When a Zn atom (bonded to 4 O; 3.72 Å from the defect) at an O vacancy (charge 0; the missing O was bonded to 2 Ga and 2 Zn; nearest metals Ga at 1.5 Å, Zn at 1.8 Å, Zn at 1.9 Å, Ga at 2.4 Å and Zn at 3.5 Å) in melt-quenched amorphous InGaZnO4 (quench rate 3 K/ps) is calculated with DFT-r2SCAN (remark: not checked against measurements; a learned potential made the glass; with the core hole its sign may differ), the initial-state contribution to the Zn 1s binding energy shift from the average over Zn atoms in the defect-free film is -0.47 eV and the initial-state Zn 1s core-level shift (CLS) from the same atom's binding energy in the pristine structure is -0.17 eV.